DFT results

1. ZrO<sub>2</sub> in the polar orthorhombic Pca2_1 phase, (011) film, +1% biaxial strain, homogeneous switching via Pbcm with O crossing the cation planes: r²SCAN (remark: not checked against measurements) switching barrier E<sub>b</sub> 145.4 meV per formula unit, ½ΔP on switching, c-axis component 69.6 μC/cm²